DFT results

| formula | system | theory | remark | mean ICOHP of the intact O–Sn back bonds before modification, for surface O bonded to 1 H of the added atoms [eV] | bond-averaged ICOHP for intact back bonds from surface O with 1 added H to neighboring Sn, after modification [eV] |
|---|---|---|---|---|---|
| initially bare rutile SnO2(110), after adsorbing 1.6 H per nm² | 1.29 nm² cell | r2SCAN+rVV10 | electrons probably enter the slab's conduction band, so it's sensitive to the cell and method; from a provisional projection; sensitive to the slab's thickness | -6.07 | -3.99 |